Within PET-OMAD-S (machine-learned potential), AuBiCs₃Rb₂Sb in R3m, rhombohedral is found to have a shear modulus (Hill average) of 6.81 GPa, a Young's modulus (Hill average) of 17.58 GPa, a highest zone-centre vibration of the computed cell of 159.5 cm⁻¹, an energy of mixing from Cs3Rb2AuBi2 and Cs3Rb2AuSb2 in the R-3m structure of -0.132 meV/atom, a Poisson's ratio (Hill average) of 0.291 and a longitudinal speed of sound in a polycrystal of 2.070 km/s.

Within DFT-r2SCAN, As₃Cd₂PPbSn in P1, triclinic is found to have a shear modulus (Hill average) of 24.35 GPa, a Young's modulus (Hill average) of 63.50 GPa, an energy of mixing from Cd2Sn2PAs3 and Cd2Pb2PAs3 in the C2 structure of 0.273 meV/atom, a Poisson's ratio (Hill average) of 0.304, a longitudinal speed of sound in a polycrystal of 3.832 km/s and a transverse speed of sound in a polycrystal of 2.034 km/s.

Within PET-OMAD-S (machine-learned potential), Ag₂BaGaGe in P4/nmm, tetragonal is found to have a shear modulus (Hill average) of 23.04 GPa, a Young's modulus (Hill average) of 61.25 GPa, an elastic constant C11 of 97.49 GPa, an elastic constant C12 of 28.44 GPa, an elastic constant C13 of 50.57 GPa and an elastic constant C33 of 84.94 GPa.

Within PET-OMat-S (machine-learned potential), AuCuPt₄ in P4/mmm, tetragonal is found to have a shear modulus (Hill average) of 49.91 GPa, a Young's modulus (Hill average) of 138.3 GPa, an elastic constant C11 of 318.0 GPa, an elastic constant C12 of 134.0 GPa, an elastic constant C13 of 170.6 GPa and an elastic constant C33 of 229.6 GPa.

Within PET-OMat-S (machine-learned potential), BNbV in I4/mmm, tetragonal is found to have a shear modulus (Hill average) of 123.3 GPa, a Young's modulus (Hill average) of 313.7 GPa, an elastic constant C11 of 334.4 GPa, an elastic constant C12 of 256.1 GPa, an elastic constant C13 of 99.46 GPa and an elastic constant C33 of 482.6 GPa.

CN₄Nb₂Ti₃ in C2/m, monoclinic was studied in SevenNet-l3i5 (machine-learned potential), where its shear modulus (Hill average) equals 139.6 GPa, its Young's modulus (Hill average) equals 358.8 GPa and its Poisson's ratio (Hill average) equals 0.285.

Within PET-OMAD-S (machine-learned potential), AuTiZr₂ in P4/mmm, tetragonal is found to have a shear modulus (Hill average) of 38.18 GPa, a Young's modulus (Hill average) of 102.7 GPa, an elastic constant C11 of 158.7 GPa, an elastic constant C12 of 68.93 GPa, an elastic constant C13 of 99.78 GPa and an elastic constant C33 of 145.8 GPa.

As₂CoLaRh in P4/nmm, tetragonal was studied in SevenNet-0 (machine-learned potential), where its shear modulus (Hill average) equals 33.10 GPa, its Young's modulus (Hill average) equals 91.46 GPa, its elastic constant C11 equals 167.1 GPa, its elastic constant C12 equals 99.61 GPa, its elastic constant C13 equals 110.7 GPa and its elastic constant C33 equals 187.1 GPa.

Within PET-OMat-S (machine-learned potential), Co₃Ni₂Pt in I4₁/amd, tetragonal is found to have a shear modulus (Hill average) of 93.77 GPa, a Young's modulus (Hill average) of 237.3 GPa, an elastic constant C11 of 242.3 GPa, an elastic constant C12 of 121.1 GPa, an elastic constant C13 of 135.7 GPa and an elastic constant C33 of 247.4 GPa.

Be₂CdSSe₄Zn₂ in Imm2, orthorhombic was studied in PET-OMat-S (machine-learned potential), where its shear modulus (Hill average) equals 31.17 GPa, its Young's modulus (Hill average) equals 79.73 GPa, its highest zone-centre vibration of the computed cell equals 506.2 cm⁻¹, its energy of mixing from Be2Cd3SSe4 and Be2Zn3SSe4 in the Imm2 structure equals 6.761 meV/atom, its Poisson's ratio (Hill average) equals 0.279 and its longitudinal speed of sound in a polycrystal equals 4.634 km/s.

AlInMgO₆Sn in R3, rhombohedral was studied in DFT-r2SCAN, where its shear modulus (Hill average) equals 91.27 GPa, its Young's modulus (Hill average) equals 235.6 GPa, its elastic constant C11 equals 345.5 GPa, its elastic constant C12 equals 146.4 GPa, its elastic constant C13 equals 108.5 GPa and its elastic constant C33 equals 286.1 GPa.

Al₂Cu₂Pt₃ in R3m, rhombohedral was studied in EAM (force field) (remark: doubtful: it relaxed to a cell whose proportions differ from the given one's by over 8%), where its shear modulus (Hill average) equals 45.61 GPa, its Young's modulus (Hill average) equals 124.3 GPa, its elastic constant C11 equals 251.7 GPa, its elastic constant C12 equals 136.6 GPa, its elastic constant C13 equals 106.6 GPa and its elastic constant C33 equals 183.7 GPa.

Within PET-OMat-S (machine-learned potential), AuEr₂Ru₃Sn₂ in P4̄m2, tetragonal is found to have a shear modulus (Hill average) of 46.56 GPa, a Young's modulus (Hill average) of 125.2 GPa, a highest zone-centre vibration of the computed cell of 187.5 cm⁻¹, an energy of mixing from ErAu2Sn and ErRu2Sn in the Fm-3m structure of 42.28 meV/atom, a Poisson's ratio (Hill average) of 0.345 and a longitudinal speed of sound in a polycrystal of 4.048 km/s.

Within PET-OMAD-S (machine-learned potential), AlGaP₃Sc in C222, orthorhombic is found to have a shear modulus (Hill average) of 19.99 GPa, a Young's modulus (Hill average) of 55.11 GPa, a highest zone-centre vibration of the computed cell of 395.2 cm⁻¹, an energy of mixing from Ga2AlP3 and Sc2AlP3 in the C222 structure of 39.53 meV/atom, a Poisson's ratio (Hill average) of 0.378 and a longitudinal speed of sound in a polycrystal of 5.883 km/s.

Al₄O₁₀SiZr in Amm2, orthorhombic was studied in rigid-ion Morse (force field), where its shear modulus (Hill average) equals 67.01 GPa, its Young's modulus (Hill average) equals 181.7 GPa, its highest zone-centre vibration of the computed cell equals 1062 cm⁻¹, its Poisson's ratio (Hill average) equals 0.356, its longitudinal speed of sound in a polycrystal equals 8.739 km/s and its transverse speed of sound in a polycrystal equals 4.132 km/s.

Within MACE-MPA-0 (machine-learned potential), La4Zn4Al3In in Pm is found to have a shear modulus (Hill average) of 30.37 GPa, a Young's modulus (Hill average) of 76.95 GPa, a highest zone-centre vibration of the computed cell of 280.4 cm⁻¹, an energy of mixing from LaZnAl and LaZnIn in the C2/m structure of 1.853 meV/atom, a Poisson's ratio (Hill average) of 0.267 and a longitudinal speed of sound in a polycrystal of 4.048 km/s.

Within SevenNet-0 (machine-learned potential), LiNaTe in P6̄2m, hexagonal is found to have a shear modulus (Hill average) of 10.53 GPa, a Young's modulus (Hill average) of 26.87 GPa, an elastic constant C11 of 33.02 GPa, an elastic constant C12 of 13.07 GPa, an elastic constant C13 of 12.01 GPa and an elastic constant C33 of 39.70 GPa.

Within PET-OMAD-S (machine-learned potential), Lu₂Pd₆Sc₃Y in Immm, orthorhombic is found to have a shear modulus (Hill average) of 29.33 GPa, a Young's modulus (Hill average) of 80.48 GPa, a highest zone-centre vibration of the computed cell of 216.6 cm⁻¹, an energy of mixing from YScPd2 and LuScPd2 in the Fm-3m structure of 2.900 meV/atom, a Poisson's ratio (Hill average) of 0.372 and a longitudinal speed of sound in a polycrystal of 4.009 km/s.

S₃SnTeW in Imm2, orthorhombic was studied in PET-OMAD-S (machine-learned potential), where its shear modulus (Hill average) equals 17.50 GPa, its Young's modulus (Hill average) equals 42.78 GPa, its Poisson's ratio (Hill average) equals 0.222, its longitudinal speed of sound in a polycrystal equals 2.911 km/s, its transverse speed of sound in a polycrystal equals 1.740 km/s and its elastic Debye temperature equals 195.5 K.

Within MACE-MPA-0 (machine-learned potential), Mg₆Sr₂Zn₃ in P6̄2m, hexagonal is found to have a shear modulus (Hill average) of 12.88 GPa, a Young's modulus (Hill average) of 33.68 GPa, an elastic constant C11 of 41.88 GPa, an elastic constant C12 of 19.62 GPa, an elastic constant C13 of 24.64 GPa and an elastic constant C33 of 41.16 GPa.

K₂Nb₃O₉Rb in P3m1, trigonal was studied in SevenNet-0+D3(BJ) (machine-learned potential), where its shear modulus (Hill average) equals 29.55 GPa, its Young's modulus (Hill average) equals 81.88 GPa, its highest zone-centre vibration of the computed cell equals 858.7 cm⁻¹, its energy of mixing from KNbO3 and RbNbO3 in the R3m structure equals 0.653 meV/atom, its Poisson's ratio (Hill average) equals 0.385 and its longitudinal speed of sound in a polycrystal equals 5.743 km/s.

FeAl2Cd4 in C2/m was studied in MACE-MPA-0 (machine-learned potential), where its shear modulus (Hill average) equals 22.11 GPa, its Young's modulus (Hill average) equals 58.92 GPa, its highest zone-centre vibration of the computed cell equals 291.9 cm⁻¹, its energy of mixing from FeAl6 and FeCd6 in the Cmcm structure equals 98.79 meV/atom, its Poisson's ratio (Hill average) equals 0.332 and its longitudinal speed of sound in a polycrystal equals 3.560 km/s.

Ir₃Rh₅ in P4/mmm, tetragonal was studied in MACE-MPA-0 (machine-learned potential), where its shear modulus (Hill average) equals 180.1 GPa, its Young's modulus (Hill average) equals 460.6 GPa, its elastic constant C11 equals 609.6 GPa, its elastic constant C12 equals 184.1 GPa, its elastic constant C13 equals 252.6 GPa and its elastic constant C33 equals 526.7 GPa.

Within MACE-MPA-0 (machine-learned potential), Al₅Ni₄Ru in P4/mmm, tetragonal is found to have a shear modulus (Hill average) of 82.55 GPa, a Young's modulus (Hill average) of 213.7 GPa, an elastic constant C11 of 242.4 GPa, an elastic constant C12 of 142.1 GPa, an elastic constant C13 of 133.5 GPa and an elastic constant C33 of 254.6 GPa.